crystal & case & theory & remark & result \\
\hline
dissociation of adsorbed Al(CH3)2I into adsorbed Al(CH3)2 and I on Mo(110) & - & harmonic transition-state theory on RPBE//rev-vdW-DF2 & the path may rise further; only an estimate, as no saddle converged; a reactant or product has no intact minimum & log10 of the backward rate constant in s⁻¹ (300 °C, per site at unit coverages) -4.7 \\
H atom transfer from adsorbed CHNH2 to the Si-terminated (112) surface of tetragonal MoSi2, leaving CHNH* & - & harmonic transition-state theory on r²SCAN+rVV10//rev-vdW-DF2 & the same calculation in rev-vdW-DF2 missed its lab check on barriers & log10 of the backward rate constant in s⁻¹ (300 °C, per site at unit coverages) 1.5 \\
elementary step SiCl3F* + * → SiCl2F* + Cl* on C54-TiSi2(111) with Si termination & - & harmonic transition-state theory on RPBE//rev-vdW-DF2 & - & log10 of the backward rate constant in s⁻¹ (300 °C, per site at unit coverages) 2.6; log10 of the reaction probability per collision from the gas (300 °C) -13.9 \\
O2 dissociation (O2* → 2 O*) on Ru(0001) with 1.9 preadsorbed acac ligands per nm² & 1.59 nm² cell, acac: acetylacetonate & harmonic transition-state theory on r²SCAN+rVV10//rev-vdW-DF2 & the same calculation in rev-vdW-DF2 missed its lab check on clean surfaces' barriers; no saddle, as the path falls straight to the products & log10 of the backward rate constant in s⁻¹ (300 °C, per site at unit coverages) -20.1 \\